First-principles data

At the DFT-PBEsol level, Ba1 Bi2 O2 Se3 Sr1 in Cm (remark: doubtful) shows an ε_∞ (isotropic average) of 9.611 and an isotropically averaged refractive index n(λ → ∞) of 3.100.